Simulation summary

We ran PBEsol ΔSCF on HSE06 geometries on a Si atom (bonded to 1 N at 1.78 Å and 3 C at 1.91 to 1.94 Å; bonded to the added N; 1.3 Å into the 4H-SiC from the interface at the C face (000-1) of 4H-SiC) at a C dangling bond (backed by three Si) with N in place of the C (charge 0; 0.9 Å into the 4H-SiC from the interface at the C face (000-1) of 4H-SiC) in a stack of SiO₂/4H-SiC structure with polar interfaces (remark: atoms' shifts narrowly missed their lab check; one small model of the interface; the frozen core made Si's shifts 12% too large in test molecules) and found that its shift in the silicon 2p core-electron binding energy from its mean inside the pristine 4H-SiC is 0.72 eV, its initial-state part of ΔEB(Si 2p) w.r.t. the mean EB of interior sites in 4H-SiC with the defect absent is 0.58 eV and its Si 2p final-state shift with respect to the mean line in the interior of pristine 4H-SiC is 0.14 eV.